Computed values

Task: estimate the AM05 result for Ba2Sr2IrS6 (R32).
Answer: mixing energy relative to Ba4IrS6 and Sr4IrS6 in the R-3c structure 16.67 meV/atom